At the r2SCAN molecular dynamics level, the recoil ejection of NH from the surface of β-Si3N4(0001) with 6.0 Cl and 6.0 NH per nm² (NH launched as a whole with 11.86 eV along the outward normal, its N having 2 bonds to surface Si and lying 1.88 Å below the outermost atom, 1.50 nm² surface cell, T = 0 K, single trajectory) shows a NH displacement along the outward normal at t = 4.51 fs of 0.54 Å, a NH displacement along the outward normal at t = 9.86 fs of 1.05 Å, a NH displacement along the outward normal at t = 17.16 fs of 1.55 Å, a NH displacement along the outward normal at t = 27.68 fs of 2.03 Å, a NH displacement along the outward normal at t = 42.75 fs of 2.51 Å and a NH displacement along the outward normal at t = 85.84 fs of 3.01 Å.